First-principles data

Crystal; Symmetry; System; Theory; Result
Al2InTi3; #123; (110) face, 6.1 Å film; DFT (PBEsol); surface energy per unit area 1.73 J m⁻²
YPS; #129; -; DFT (PBEsol); calculated Eg 0.00 eV
SnIn2CuAu2; #115; substitutional Cd on the In site (Cd(In)) (4-fold site), 1 in 8; DFT (PBEsol); substitution energy 0.29 eV
VYOSe2; #12; neutral Se vacancy (Vac(Se)) (3-fold site), 30-atom cell, from the pure elements; DFT (PBEsol); formation energy E_f 3.25 eV
HfBr2I2; #13; neutral Br vacancy (V(Br)), 30-atom cell, from the pure elements; SevenNet-l3i5+D3(BJ) (machine-learned potential); formation energy E_f 2.24 eV
Nb2HfN; #129; -; optB88-vdW; density of electronic states g(E) within roughly 0.2 eV on either side of the Fermi level 0.848 states/eV per atom
GaAl4N2As3; R3m; -; PET-OMAD-S (machine-learned potential); ΔHf -0.36 eV per atom
AuLaO3; #11; neutral Cu interstitial defect (Cu(i)), 30-atom cell; BLYP; "total spin moment per cell 1 Bohr magnetons; largest local magnetic moment (spin contribution) 0.373 Bohr magnetons"